the K-Sr-Tl compound KSr$_{2}$Tl (No. 225) was studied in r2SCAN, where its magnetic moment equals 0.00 μB/atom.

Within r2SCAN, the potassium lead tin telluride K$_{2}$PbSnTe$_{4}$ (No. 121) is found to have a magnetic moment of 0.00 μB/atom.

LaMg3 (Fm-3m) was studied in r2SCAN, where its magnetic moment equals 0.00 μB/atom.

Within r2SCAN, the sodium calcium oxide Na$_{2}$CaO$_{2}$ (No. 164) is found to have a magnetic moment of 0.00 μB/atom.

the sodium copper sulfide NaCu$_{5}$S$_{3}$ (No. 182) was studied in PBE, where its magnetic moment equals 0.00 μB/atom.

Within r2SCAN+rVV10, the lead tin sulfide PbSnS$_{2}$ (No. 8) is found to have a magnetic moment of 0.00 μB/atom.

ZrNH (R-3m) was studied in r2SCAN, where its magnetic moment equals 0.00 μB/atom.

Within r2SCAN+rVV10, Li2NdTe2 (P-3m1) (remark: 4f moments left out) is found to have a magnetic moment of 0.00 μB/atom.